Simulation summary

## Bi4 O12 Sn3 (No. 139), on the lattice of Bi4Ti3O12
rev-vdW-DF2 results
electron effective mass: 0.37 m_e

## C₆H₁₄N₈NiO₂ (No. 14), at 2 GPa
SCAN results
electron effective mass: 1.58 m_e

## Ge2 O8 Ti1 Zr1 (No. 82), -1.2% biaxial strain in the (001) plane
GGA-PBEsol results
remark: doubtful
electron effective mass: 5.99 m_e

## C20H17N3O3 (P1), at 1 GPa
LDA results
remark: doubtful
electron effective mass: 4.16 m_e

## Ca4 N4 Ti1 (No. 2), -2% uniaxial strain along [001]
r²SCAN results
electron effective mass: 0.55 m_e

## ditantalum pentoxide (No. 12)
LAK results
electron effective mass: 0.77 m_e

## C2 I4 O2 Pt2 (No. 15), at 2 GPa
r2SCAN+D3(BJ) results
remark: doubtful
electron effective mass: 1.40 m_e

## CdGeO3 (R-3c), at 20 GPa
rSCAN results
electron effective mass: 0.24 m_e

## CsKTeSe (P3m1), +1.2% uniaxial strain along [11-20]
LDA results
electron effective mass: 0.24 m_e

## C7H9NO2S (P1), +1.5% biaxial strain in the (100) plane, other dimensions held
r2SCAN+D3(BJ) results
remark: doubtful
electron effective mass: 2.56 m_e

## Ba1 Fe1 Hf1 La1 O6 (No. 82)
GGA-PBEsol results
remark: not the ground state; doubtful
electron effective mass: 1.49 m_e

## Lu2 Nb1 O7 Ti1 (No. 63)
EV93 results
remark: doubtful
electron effective mass: 7.63 m_e

## As4 Ga4 Hg1 S1 (No. 160), -2.4% biaxial strain in the (10-10) plane
GGA-PBEsol results
electron effective mass: 0.04 m_e

## Al1 As2 In5 P4 (No. 1), +1% biaxial strain in the (010) plane, other dimensions held
r²SCAN results
electron effective mass: 0.08 m_e

## Cd2 Pb3 S5 (No. 139), -0.75% biaxial strain in the (100) plane
HISS+SOC results
electron effective mass: 0.22 m_e

## Ca1 O8 P2 Ti1 (No. 12)
r²SCAN results
remark: doubtful
electron effective mass: 2.57 m_e

## Al1 In2 N3 (No. 8)
GGA-PBEsol results
electron effective mass: 0.09 m_e

## ordered SrSe₀.₂₅Te₀.₇₅ (No. 65), -2.4% uniaxial strain along [100]
MVS results
remark: doubtful
electron effective mass: 0.36 m_e

## CuAs2O4 (P42/mbc), +1.5% biaxial strain in the (110) plane
rev-vdW-DF2 results
remark: doubtful
electron effective mass: 3.37 m_e

## B1 burnt lime, -2.4% biaxial strain in the (110) plane
GLLB-SC results
electron effective mass: 0.62 m_e
lab value: unstrained CaO (phase not stated): electron mass = 0.5 m_e (700 K, Hall mobility)

## Ag4 Te4 Zr1 (No. 121)
GGA-PBEsol results
remark: doubtful
electron effective mass: 0.51 m_e

## C₄H₄GaI₃N₂ (No. 2), +1.6% biaxial strain in the (001) plane, other dimensions held
rVV10 results
electron effective mass: 5.07 m_e

## F8 In1 Li2 Ni1 (No. 65)
r2SCAN+rVV10 results
remark: doubtful
electron effective mass: 3.09 m_e

## As2 Ga3 In1 P2 (No. 160), at 8 GPa
GGA-PBEsol results
remark: doubtful
electron effective mass: 0.19 m_e

## La1 Na2 S1 Sb1 Te3 (No. 6)
rVV10 results
remark: doubtful
electron effective mass: 0.25 m_e

## BaOCl (C2/m)
r²SCAN results
electron effective mass: 0.82 m_e

## BaSiO3 (R-3m), -0.75% biaxial strain in the (0001) plane
GGA-PBEsol results
electron effective mass: 0.42 m_e

## Ba1 Bi1 Cu1 S3 (No. 11), +0.75% uniaxial strain along [010]
GGA-PBEsol results
electron effective mass: 0.39 m_e

## Al1 As1 Ga3 P2 Sb1 (No. 1), at 4 GPa
GGA-PBEsol results
electron effective mass: 0.14 m_e

## Ge4SeTe3 (Pm), +1.6% uniaxial strain along [100]
r²SCAN results
remark: doubtful: the gap is so narrow that the bands may be inverted
electron effective mass: 0.31 m_e

## Mn2GeSe4 (I-42m), -0.8% uniaxial strain along [001]
GGA-PBEsol results
electron effective mass: 0.83 m_e

## I4 In1 O12 Rb1 (No. 5), +1% biaxial strain in the (001) plane
r²SCAN results
electron effective mass: 1.59 m_e